Computed values

Crystal; Symmetry; Case; Functional; Remark; Directional harmonic mean hole mass ⟨1/m_h*⟩⁻¹ [m₀]
AlIn3P4; P-43m; -; LDA (VWN); -; 0.222
GeN8Si2Sn3; Pm; +1.5% [010] uniaxial strain; optB88-vdW; doubtful; 1.681